DFT results

Q: What does RPBE//rev-vdW-DF2 give for the dissociation of adsorbed Ti(CH3)Cl3 into adsorbed Ti(CH3)Cl2 and Cl on the Si/Ti-terminated Ti5Si3(0001) surface (remark: this method puts whole depositions too far uphill; the program warned about an electronic state)?
A: The ΔE_rxn (species adsorbed separately) is -1.64 eV.

Task: estimate the HSE06 on r2SCAN geometries result for Li interstitial at the C-core Lomer dislocation in CSi (space group #216) (Burgers vector 1/2⟨110⟩, line along ⟨110⟩, glide plane (001), core structure: 5/7 ring, one defect per 12.3 Å of line) (remark: the same calculation in r2SCAN missed its lab check in Si; the crystal between the cell's cores is strongly sheared).
Answer: defect–dislocation binding energy for q = +1, positive for attraction 1.45 eV

Q: What does ωB97M-V//ωB97X-D3(BJ) give for the product complex of the gas-phase silylation Cu(iPr-amd) + Si2Cl6 → Cu(SiCl3) + SiCl3N(C(CH3)(NCH(CH3)2))(CH(CH3)2) (singlet; iPr-amd: N,N'-diisopropylacetamidinate) (remark: not checked against measurements)?
A: The 298 K enthalpy referenced to the isolated reactants is -240.6 kJ/mol.

Task: estimate the r2SCAN result for the complex formed by Sn on the In site and a H interstitial defect in zinc-blende InP (space group #216) (in its lowest form at each charge).
Answer: lowest eigenvalue of the elastic dipole tensor in charge state 0 (positive for lattice expansion) 2.0 eV, intermediate eigenvalue of the elastic dipole tensor in charge state 0 (positive for lattice expansion) 2.0 eV and highest principal component of the elastic dipole tensor, P_max (charge state 0, positive for expansion of the host) 8.0 eV

Q: What does HSE06 give for the complex formed by Sc on the Al site and a H interstitial defect in wurtzite AlN (net spin 0 μB at charge +1 and 1 μB at charge 0, in a metastable form at charge +1) (remark: one charge is never the lowest (negative U); the carrier moves to other atoms on the way, and a lower barrier may exist; one vibration describes it poorly; such barriers missed their lab check, and real ones can be far lower)?
A: The classical barrier to electron trapping by the defect in charge state +1, from configuration-coordinate curves is 0.10 eV.

Q: What does rev-vdW-DF2 with HSE06 band edges give for In on the Zn site in ordered Mg0.25Zn0.75Se (space group #215) (an ordered alloy, with the pure elements as reservoirs) (remark: not checked against measurements)?
A: The E_form (E_F at midgap) is 0.46 eV and the equilibrium charge state for a mid-gap Fermi level is 1 e.

Q: What does harmonic transition-state theory on optB88-vdW//rev-vdW-DF2 give for the reaction CH3NCH2* → CH3NCH* + H* on Al-terminated NiAl(100) (remark: the same calculation in rev-vdW-DF2 missed its lab check on barriers)?
A: The 200 °C forward rate constant, log10(k/s⁻¹) is 8.1, the 300 °C forward rate constant, log10(k/s⁻¹) is 9.1, the 400 °C forward rate constant, log10(k/s⁻¹) is 9.9, the log10 of the reverse rate coefficient in s⁻¹ per surface site at 300 °C, for unit coverages of the reacting species is 4.8 and the log10 of the reaction probability per gas-surface collision at 300 °C is 0.0.

Task: estimate the r2SCAN molecular dynamics result for the recoil ejection of SO2 from the surface of monolayer of MoS2, then modified (S replaced by 2 O: 5.7 per nm²) (kick along the outward normal to the group SO2 as a whole, which has 2 S-O bonds to the surface and whose S lies 0.71 Å below the highest atom, 1.40 nm² cell at 0 K, one trajectory after a recoil of 1.678 eV, the departing fragment being the kicked atoms with any ligands that hung on them, less any that have broken away) (remark: may be off, as the trajectory didn't conserve energy well).
Answer: restoring (binding) force on the ejecting fragment at 35.04 fs 2.48 eV/Å, restoring (binding) force on the ejecting fragment at 248.04 fs 0.30 eV/Å, restoring (binding) force on the ejecting fragment at 305.03 fs 0.75 eV/Å, restoring (binding) force on the ejecting fragment at 368.03 fs 1.09 eV/Å, restoring (binding) force on the ejecting fragment at 437.03 fs 1.65 eV/Å and restoring (binding) force on the ejecting fragment at 512.03 fs -1.94 eV/Å

Task: estimate the r2SCAN+rVV10 result for a gain peak (mostly the symmetric C-H stretch of CH3 bonded to N) in the infrared difference spectrum (after less before, reacting groups only, field normal to the surface, 20 cm-1 line width) of the step SiMe3(NMe2) → SiMe3* + NMe2* on bare monoclinic ZrO2(-111) (1.3 nm² cell) (remark: not checked against measurements; the product may have lower forms).
Answer: integrated absorption intensity A gained per cell, as for one IR line of equal height 14 km/mol

Q: What does transition-state theory on RPBE with r2SCAN+rVV10's prefactor give for a Fe adatom on Zn(0001) (remark: the same calculation in r2SCAN+rVV10 missed its lab check on barriers; only a scale, as the barrier is under 3 kT)?
A: The hop frequency per pathway in the easiest direction at 400 °C is 2.1e+11 s⁻¹.

Task: estimate the HSE06 result for the O interstitial at the SiO2/Si0.75Ge0.25(001) interface (Si0.75Ge0.25 strained to Si) (3.7 Å into the amorphous SiO2 from interface 2, bonded to 1 O + 1 Si at charge 0, bonded to 2 Si at charge -2) (remark: one site in one model; its depth differs with its charge).
Answer: integrated spin density in charge state -1 1 μ_B, nearest-neighbor distance of the O atom, to Si, charge state -1 1.677 Å, q_IAO(O), charge state -1 -0.56 e and largest Hirshfeld atomic magnetic moment, on O, in charge state -1 0.82 μ_B

Task: estimate the r2SCAN result for H interstitial in amorphous In-Zn-O (In:Zn = 2:1) (168-atom sample no. 4, Fermi level at the conduction band minimum, against ½H2) (remark: a learned potential made the glass; the activation energy is too high, to judge by measurements).
Answer: combined formation (lowest) and long-range migration energy, E_f + E_b, in the +1 charge state -0.50 eV

Task: estimate the r2SCAN result for an O atom (bonded to 2 In and 1 Ga; 3.43 Å from the defect) at an O vacancy holding one H (charge -1; as H on metal; the missing O was bonded to 1 In and 3 Zn; nearest metals Zn at 1.7 Å, Zn at 1.9 Å, In at 2.0 Å, Zn at 2.1 Å and Zn at 3.3 Å) in amorphous In-Ga-Zn oxide (In:Ga:Zn = 3:1:2) (remark: not checked against measurements; a learned potential made the glass; it may ionize in a larger cell; metals trap two of the electrons, and in HSE06 such forms are almost never as stable as charge +1; without the cell's charged background, about 0.2 eV higher per unit of positive charge; with the core hole its sign may differ).
Answer: initial-state contribution to the O 1s binding energy shift from the average over O atoms in the defect-free film 0.01 eV and initial-state O 1s core-level binding energy shift relative to the same atom in the defect-free structure -0.04 eV

Task: estimate the r2SCAN result for Hf diffusion via vacancies in N3Nb4 (space group #139) (on Nb's site, paired with a vacancy of Nb).
Answer: q_Bader(Hf) at the transition state 1.54 e, Hf magnetic moment at the saddle point 0 μ_B, transition-state relaxation volume 0.3 Å^3 and shortest Hf-N interatomic distance at the saddle point 2.15 Å

Q: What does PBE0-D3(BJ)/SMD//B3LYP-D4 with no outer waters give for the aqueous conversion of [Bi(C10H12N2O8)(H2O)2]⁻ (dodecahedral, singlet, ligand bound by 2 amine N and 4 carboxyl O) to [Bi(C10H12N2O8)]⁻ (octahedral, singlet, ligand bound by 2 amine N and 4 carboxyl O) (balanced by liquid water; ligand, in any protonation state: ethylenediaminetetraacetate) (remark: not checked against measurements)?
A: The change in standard Gibbs free energy at 25 °C is -17.7 kJ/mol.

Task: estimate the HSE06 result for the complex formed by N on the O site and N on the O site in rutile O2Sn (charge +1, spin 1/2, about C1 symmetry, nucleus: Sn with 5 O at 2.03 to 2.08 Å and 1 N at 2.13 Å, 2.13 Å from the atom with the most spin) (remark: this charge is never the stable one; the isotropic part lacks core polarization).
Answer: ¹¹⁹Sn isotropic hyperfine parameter 331 MHz and axial component b of the tin-119 hyperfine tensor (A∥ = A_iso + 2b) 8.94 MHz